Simulation summary

r2SCAN predicts that rhombohedral Ni3Se2 (R32) has an interband ε2 (0.5 eV) of 40, an interband ε2 (0.75 eV) of 66, an interband ε2 (1 eV) of 49, an interband ε2 (1.25 eV) of 32, an interband ε2 (1.5 eV) of 26 and an interband ε2 (2 eV) of 15.
r2SCAN gives monoclinic AuCuLa₂ (P2₁/m) an interband ε2 (0.5 eV) of 85, an interband ε2 (0.75 eV) of 51, an interband ε2 (1 eV) of 38, an interband ε2 (1.25 eV) of 32, an interband ε2 (1.5 eV) of 21 and an interband ε2 (2 eV) of 11.
r2SCAN+rVV10 gives monoclinic Ag₂Ba₅N₂ (C2/m) an interband ε2 (0.5 eV) of 21, an interband ε2 (0.75 eV) of 17, an interband ε2 (1 eV) of 9.2, an interband ε2 (1.25 eV) of 8.0, an interband ε2 (1.5 eV) of 11 and an interband ε2 (2 eV) of 9.7.
r2SCAN gives hexagonal PbPdDy (P-62m) an interband ε2 (3 eV) of 19 and an interband ε2 (5 eV) of 8.3.
r2SCAN predicts that orthorhombic Cu₃Ni (Cmmm) has an interband ε2 (0.5 eV) of 41, an interband ε2 (0.75 eV) of 42, an interband ε2 (1 eV) of 43, an interband ε2 (1.25 eV) of 35, an interband ε2 (1.5 eV) of 28 and an interband ε2 (2 eV) of 17.
r2SCAN predicts that CePt (Cmcm) has an interband ε2 (0.5 eV) of 32, an interband ε2 (0.75 eV) of 21, an interband ε2 (1 eV) of 15, an interband ε2 (1.25 eV) of 12, an interband ε2 (1.5 eV) of 10 and an interband ε2 (2 eV) of 13.
r2SCAN gives orthorhombic AlNiMgLa (Amm2) an interband ε2 (3 eV) of 13 and an interband ε2 (5 eV) of 5.9.
r2SCAN predicts that Rh3PtGa2 (Pmc21) has an interband ε2 (0.5 eV) of 87, an interband ε2 (0.75 eV) of 63, an interband ε2 (1 eV) of 55, an interband ε2 (1.25 eV) of 44, an interband ε2 (1.5 eV) of 38 and an interband ε2 (2 eV) of 27.
r2SCAN gives orthorhombic SnPtMgCa (Cmc2₁) an interband ε2 (0.5 eV) of 27, an interband ε2 (0.75 eV) of 28, an interband ε2 (1 eV) of 28, an interband ε2 (1.25 eV) of 28, an interband ε2 (1.5 eV) of 19 and an interband ε2 (2 eV) of 13.
r2SCAN gives tetragonal Ga₄Pt₃Ca (P4/mmm) an interband ε2 (0.5 eV) of 91, an interband ε2 (0.75 eV) of 60, an interband ε2 (1 eV) of 47, an interband ε2 (1.25 eV) of 24, an interband ε2 (1.5 eV) of 15 and an interband ε2 (2 eV) of 8.1.
r2SCAN gives tetragonal SnNi₆Ge (P4/mmm) an interband ε2 (3 eV) of 8.9 and an interband ε2 (5 eV) of 8.8.
r2SCAN predicts that tetragonal Sn₃CoSr (I4mm) has an interband ε2 (3 eV) of 16 and an interband ε2 (5 eV) of 6.8.